DFT results

formula  space group  system  theory  remark  surface energy γ [J m⁻²]
AlScLuN3(010) surface  Imm2  d_slab = 4.5 Å  DFT (r2SCAN)  -  1.00
SnNiSb2(11-20) surface  R3m  d_slab = 8.3 Å  DFT (r2SCAN)  doubtful: it includes the strain energy of another functional's geometry  0.22
In2GaSb3  Imm2  (010) surface, 13.5 Å film  DFT-PBEsol  -  0.48
Mo2C  Pbcn  (001) surface, 10.4 Å film  PET-OMAD-S (machine-learned potential)  -  3.37